hybrid DFT (HSE06) predicts that BeCN2 [I-4m2] has a volume of 9 Å³/atom.